First-principles data

Formula & Space group & Case & Functional & Remark & Isotropic hyperfine constant a(²⁹Si) [MHz] & Anisotropic HF interaction constant b for ²⁹Si (defined by A∥ = a + 2b) [MHz] \\
\hline
diamond cubic Si & Fd-3m & N on Si's site next to interstitial O, charge 0, spin 1/2, about C1 symmetry, nucleus: Si with 4 Si at 2.35 to 2.36 Å, 5.84 Å from the atom with the most spin & r²SCAN on HSE06 geometries & the isotropic part lacks core polarization & -20.1 & -2.12 \\
alpha-quartz silicon dioxide & P3$_2$21 & C-H pair (C$_{\mathrm{Si}}$–H$_{\mathrm{i}}$), charge 0, spin 1/2, about C1 symmetry, nucleus: Si with 4 O at 1.60 to 1.65 Å, 2.67 Å from the atom with the most spin & HSE & this charge is never the stable one; the isotropic part lacks core polarization & -15.1 & -1.89 \\
4H-silicon carbide & - & Fe interstitial (Fe$_{\mathrm{i}}$), 4H polytype, charge 0, spin 1, about C3v symmetry, nucleus: Si with 4 C at 1.85 to 2.05 Å and 1 Fe at 2.21 Å, 2.21 Å from the atom with the most spin, mean of 3 alike & PBEsol on HSE06 geometries & the isotropic part lacks core polarization & 8.84 & -1.58 \\
disilicon dinitride oxide & Cmc2$_1$ & N-vacancy pair (N$_{\mathrm{O}}$–V$_{\mathrm{O}}$), charge +2, spin 1/2, about Cs symmetry, nucleus: Si with 1 O at 1.61 Å and 3 N at 1.70 to 1.75 Å, 4.18 Å from the atom with the most spin, mean of 2 alike & PBEsol on HSE06 geometries & the isotropic part lacks core polarization & -3.95 & -0.67 \\
zinc-blende SiGe & F-43m & B-vacancy pair (B$_{\mathrm{Si}}$–V$_{\mathrm{Si}}$), an ordered alloy, charge -1, spin 1, about Cs symmetry, nucleus: Si with 4 Ge at 2.40 to 2.41 Å, 6.19 Å from the atom with the most spin, mean of 2 alike & HSE & the isotropic part lacks core polarization & -5.27 & -1.12 \\
beta-silicon nitride & - & As dopant on a N site (As$_{\mathrm{N}}$), charge -3, spin 1/2, on the N site with 3 Si at a mean 1.74 Å, about C1 symmetry, nucleus: Si with 4 N at 1.71 to 1.75 Å, 3.44 Å from the atom with the most spin & r²SCAN on HSE06 geometries & this charge is never the stable one; the isotropic part lacks core polarization & -13.5 & -1.25 \\